Simulation summary

[rigid-ion Morse (force field)] Al2Ge2O7 (P2_1/c): lowest q = 0 optical phonon frequency ν_opt (minus sign if imaginary) = 92.28 cm-1